We ran r²SCAN on r²SCAN+rVV10 geometries on a surface Ni atom (bonded to 6 Al and 4 Ni, and to Al of the adsorbate; 0.2 Å below the adsorbate-free surface's top heavy atom) beside intact adsorbed AlHMe2 on bare NiAl(110) (coverage 1.08 per nm²) (remark: partly dissociated, with a bond stretched by over 18%) and found that its Bader charge of Ni (ground state) is -2.08 e and its Bader charge of Ni (with the core hole, counting its charge) is -1.20 e.